Calculated properties

[rev-vdW-DF2] SnZrWSe6 (space group P3m1), at 4 GPa: unit-cell edge length a = 3.604 angstrom, lattice parameter c = 17.49 angstrom, density ρ = 7.324 g/cm³, nearest-neighbor distance averaged over all atoms = 2.628 angstrom, shortest center-to-vertex distance in the Zr coordination polyhedron = 2.649 angstrom, maximum first-shell bond length around zirconium = 2.657 angstrom